| Formula | Symmetry | System | Functional | Remark | Result |
|---|---|---|---|---|---|
| β-Ga2O3 | C2/m | Cu on Ga's site, octahedral Ga site, neutral, 2 unpaired electrons | DFT-r2SCAN | - | Cu self-force constant along the softest principal axis 14.6 eV/Å²; on-site force constant of Cu along the intermediate principal axis 19.3 eV/Å²; on-site force constant of Cu along the stiffest direction 19.9 eV/Å² |
| zinc-blende GaAs | F-43m | Cu on Ga's site, charge -2 | DFT-PBEsol | - | Cu self-force constant (same in all directions) 7.0 eV/Å² |
| 4H-SiC | - | Cu_i, 4H polytype, charge +1 | DFT-PBEsol | from a small supercell, whose images affect the defect strongly | Cu self-force constant (same in all directions) 14.9 eV/Å² |
| cubic GaP | - | Cu_i, charge +1 | DFT-r2SCAN | - | Cu self-force constant (same in all directions) 2.4 eV/Å² |
| c-In2O3 | - | Cu_In, S6-symmetric In site, charge +2 | DFT-PBEsol | sensitive to a small gap between the defect's levels | Cu self-force constant along the softest principal axis 18.3 eV/Å²; on-site force constant of Cu along the intermediate principal axis 20.8 eV/Å²; on-site force constant of Cu along the stiffest direction 20.8 eV/Å² |
| zinc blende GeSi | - | Cu_i, ordered model, charge +1 | DFT-PBEsol | its small supercell probably lowers the symmetry | Cu self-force constant along the softest principal axis 2.2 eV/Å²; on-site force constant of Cu along the intermediate principal axis 2.3 eV/Å²; on-site force constant of Cu along the stiffest direction 2.4 eV/Å² |
| rock salt MgO | - | Cu_Mg, charge -1 | DFT-HSE06 | - | Cu self-force constant (same in all directions) 3.9 eV/Å² |
| wurtzite ZnO | P63mc | interstitial Cu, charge +1 | DFT-HSE06 | - | Cu self-force constant along the softest principal axis 2.4 eV/Å²; on-site force constant of Cu along the intermediate principal axis 10.3 eV/Å²; on-site force constant of Cu along the stiffest direction 33.3 eV/Å² |